When Ga3MgSb8O16N (P2, #3) is calculated with G0W0@r2SCAN (with r2SCAN's spin-orbit coupling added), the calculated least direct gap by G0W0 with spin-orbit coupling is 2.33 eV and the calculated excess of the least direct gap over the band gap by G0W0 with spin-orbit coupling is 0.02 eV. When LuBiB2O6 (R-3, #148) is calculated with G0W0@r2SCAN (with r2SCAN's spin-orbit coupling added), the calculated least direct gap by G0W0 with spin-orbit coupling is 5.14 eV and the calculated excess of the least direct gap over the band gap by G0W0 with spin-orbit coupling is 0.16 eV. We ran G0W0@r2SCAN (with r2SCAN's spin-orbit coupling added) on Bi2Ca7S10 (P-1, #2) and found that its calculated least direct gap by G0W0 with spin-orbit coupling is 2.58 eV and its calculated excess of the least direct gap over the band gap by G0W0 with spin-orbit coupling is 0.04 eV. We ran G0W0@r2SCAN (with r2SCAN's spin-orbit coupling added) on HfNa2Te3 (R-3, #148) and found that its calculated least direct gap by G0W0 with spin-orbit coupling is 1.85 eV and its calculated excess of the least direct gap over the band gap by G0W0 with spin-orbit coupling is 0.26 eV. We ran G0W0@r2SCAN (with r2SCAN's spin-orbit coupling added) on AlFr6Sb3 (P21/m, #11) and found that its calculated least direct gap by G0W0 with spin-orbit coupling is 1.15 eV and its calculated excess of the least direct gap over the band gap by G0W0 with spin-orbit coupling is 0.12 eV. We ran G0W0@r2SCAN (with r2SCAN's spin-orbit coupling added) on Y2Sc2O4(OH)2Se (R-3m) and found that its calculated least direct gap by G0W0 with spin-orbit coupling is 3.13 eV and its calculated excess of the least direct gap over the band gap by G0W0 with spin-orbit coupling is 0.00 eV. When LaSr3SbTe2Se (R3m, #160) is calculated with G0W0@r2SCAN (with r2SCAN's spin-orbit coupling added), the calculated least direct gap by G0W0 with spin-orbit coupling is 1.93 eV and the calculated excess of the least direct gap over the band gap by G0W0 with spin-orbit coupling is 0.50 eV. When KF·4H2O (P21/c) is calculated with G0W0@r2SCAN, the calculated least direct gap by G0W0 with spin-orbit coupling is 10.01 eV and the calculated excess of the least direct gap over the band gap by G0W0 with spin-orbit coupling is 0.04 eV. We ran G0W0@r2SCAN (with r2SCAN's spin-orbit coupling added) on Sr4LaSbTe2Se2 (R3m) and found that its calculated least direct gap by G0W0 with spin-orbit coupling is 1.95 eV and its calculated excess of the least direct gap over the band gap by G0W0 with spin-orbit coupling is 0.49 eV. We ran G0W0@r2SCAN (with r2SCAN's spin-orbit coupling added) on LaCa3AsTe2Se (R3m, #160) and found that its calculated least direct gap by G0W0 with spin-orbit coupling is 2.51 eV and its calculated excess of the least direct gap over the band gap by G0W0 with spin-orbit coupling is 0.56 eV. We ran G0W0@r2SCAN on TiMgK2O4 (Pca21, #29) and found that its calculated least direct gap by G0W0 with spin-orbit coupling is 6.79 eV and its calculated excess of the least direct gap over the band gap by G0W0 with spin-orbit coupling is 0.00 eV. When AuRbO (I4/mmm, #139) is calculated with G0W0@r2SCAN (with r2SCAN's spin-orbit coupling added), the calculated least direct gap by G0W0 with spin-orbit coupling is 3.40 eV and the calculated excess of the least direct gap over the band gap by G0W0 with spin-orbit coupling is 0.10 eV. When InSc2Au2AgO6 (C2/m, #12) is calculated with G0W0@r2SCAN (with r2SCAN's spin-orbit coupling added), the calculated least direct gap by G0W0 with spin-orbit coupling is 2.50 eV and the calculated excess of the least direct gap over the band gap by G0W0 with spin-orbit coupling is 0.15 eV. When CdLi2Te2 (P3m1, #156) is calculated with G0W0@r2SCAN (with r2SCAN's spin-orbit coupling added), the calculated least direct gap by G0W0 with spin-orbit coupling is 2.18 eV and the calculated excess of the least direct gap over the band gap by G0W0 with spin-orbit coupling is 0.00 eV. When CsRb2CaH5 (Immm) is calculated with G0W0@r2SCAN (with r2SCAN's spin-orbit coupling added), the calculated least direct gap by G0W0 with spin-orbit coupling is 5.68 eV and the calculated excess of the least direct gap over the band gap by G0W0 with spin-orbit coupling is 0.00 eV. When AlSi2C2N (Pmn21, #31) is calculated with G0W0@r2SCAN, the calculated least direct gap by G0W0 with spin-orbit coupling is 2.77 eV and the calculated excess of the least direct gap over the band gap by G0W0 with spin-orbit coupling is 0.05 eV.